{"formula": "PdTa2S5Se", "sg": "Cm, no. 8", "case": "two-dimensional crystal, 1-layer-thick film", "xc": "PBE+D3(BJ)", "remark": "doubtful: the k-mesh, or the interpolation on it, may be too coarse", "DOS near E_F (about ±0.2 eV) [states/eV per atom]": 0.145}
{"formula": "W", "case": "(110)-cut slab, ca. 11 Å thick, outermost tungsten exchanged for gold", "xc": "PBEsol", "DOS near E_F (about ±0.2 eV) [states/eV per atom]": 0.711}
{"formula": "TiGeSi (110) surface", "sg": "F222, no. 22", "case": "slab thickness = 4.2 Å", "xc": "PBEsol", "DOS near E_F (about ±0.2 eV) [states/eV per atom]": 0.509}
{"formula": "antifluorite Be2B (111) surface", "case": "slab thickness = 15.8 Å", "xc": "r2SCAN+D3(BJ)", "DOS near E_F (about ±0.2 eV) [states/eV per atom]": 0.298}
{"formula": "GaAl5 (100) surface", "sg": "C2/m, no. 12", "case": "slab thickness = 12.0 Å", "xc": "PBE", "DOS near E_F (about ±0.2 eV) [states/eV per atom]": 0.399}
{"formula": "MoSi2C3 (010) surface", "sg": "Imm2, no. 44", "case": "slab thickness = 9.6 Å", "xc": "r2SCAN", "DOS near E_F (about ±0.2 eV) [states/eV per atom]": 0.322}
{"formula": "ordered Ta0.5Nb0.5N", "sg": "Imm2, no. 44", "xc": "LDA", "DOS near E_F (about ±0.2 eV) [states/eV per atom]": 0.081, "arithmetic mean of the Voigt and Reuss shear moduli [GPa]": 249.5, "Hill-averaged Young's modulus [GPa]": 610.4}
{"formula": "RuIr2NiAl4 (10-10) surface", "sg": "R-3m, no. 166", "case": "slab thickness = 3.6 Å", "xc": "PBEsol", "DOS near E_F (about ±0.2 eV) [states/eV per atom]": 0.692}
{"formula": "CoAgAs4 (11-20) surface", "sg": "R-3m, no. 166", "case": "slab thickness = 4.2 Å", "xc": "PBE", "remark": "doubtful", "DOS near E_F (about ±0.2 eV) [states/eV per atom]": 0.407}
{"formula": "HfTaNbC3 (010) surface", "sg": "Imm2, no. 44", "case": "slab thickness = 9.0 Å", "xc": "PBEsol", "DOS near E_F (about ±0.2 eV) [states/eV per atom]": 0.238}
{"formula": "CaCo2As2", "sg": "I4/mmm", "case": "(100) surface, 6.0 Å film", "xc": "PBE", "DOS near E_F (about ±0.2 eV) [states/eV per atom]": 0.820, "highest spin magnetic moment among all atomic sites [Bohr magnetons]": 0.000}
{"formula": "CoNiAl2", "sg": "P4/mmm", "case": "(110) surface, 6.1 Å film", "xc": "PBEsol", "DOS near E_F (about ±0.2 eV) [states/eV per atom]": 0.608, "spin polarization near the Fermi level [%]": 1.69, "highest spin magnetic moment among all atomic sites [Bohr magnetons]": 0.207}